Calculated properties

When oxygen at a Σ7 (321)[1̄11] symmetrical tilt grain boundary in body-centered cubic molybdenum (interstitial impurity, 2.69 impurity atoms per nm²) is calculated with LAK + Landauer transport (remark: the same calculation in r2SCAN missed its lab check on pure metals' clean boundaries; may not be converged), the change in specific resistance relative to the clean grain boundary is 0.159 fΩ m², the RA is 0.961 fΩ m², the average probability of electron reflection is 52.4 % and the specific Landauer conductance (per unit area) is 0.5452 ×10¹⁵ S/m².